Computed values

Calculations on trigonal TaHfN2 [P-3m1] with DFT-PBEsol yield a density of states N(E) averaged over approximately EF ± 0.2 eV of 0.409 states/eV per atom, a mean Fermi velocity ⟨vF⟩ of 4.893 10⁵ m/s, a Hill-averaged shear modulus GH of 208.6 GPa, an E_VRH of 509.7 GPa, a c11 of 551.9 GPa and a c12 of 152.7 GPa.